DFT results

r2SCAN predicts that Cd2Zn3S2Se3 (R3m) has a frequency of the lowest Γ-point optical mode (negative values denote imaginary frequencies) of 29.39 cm⁻¹.
PET-MAD-S 1.6 (machine-learned potential) predicts that BaGaSiF (P4/nmm) (remark: without LO-TO splitting) has a top zone-centre optical mode of 315 cm⁻¹.
SevenNet-0 (machine-learned potential) predicts that CaZnGa2 (Cmcm) (remark: without LO-TO splitting) has a top zone-centre optical mode of 175 cm⁻¹.
PBEsol+DMFT predicts that Mn6N (P-31m) has a max. long-lived d moment (PM state) of 0.568 μ_B, a highest instantaneous on-site magnetic moment of the d electrons of 2.150 μ_B and a quasiparticle mass enhancement of 1.750.
HSE06 predicts that Zn4SnSiO8 (I-4) has a calculated density of 5.100 g/cm³, a mean nearest-neighbour distance of 1.833 Å, a lattice parameter a of 7.174 Å, a c-axis length of 6.785 Å, a mean separation ⟨d⟩ between silicon and its 4 closest neighbors of 1.652 Å and a mean separation ⟨d⟩ between tin and its 4 closest neighbors of 1.930 Å.
r2SCAN gives W3VN4 (Pm) a D(E) averaged from about 0.2 eV below to about 0.2 eV above E_F of 0.505 states/eV per atom.
PET-OMat-S (machine-learned potential) predicts that ScAg2Al3 (P6/mmm) has a heat of formation of -0.2 eV per atom.
PBEsol predicts that Rh2Ni2AsP (P4mm) has a bulk modulus of 232 GPa.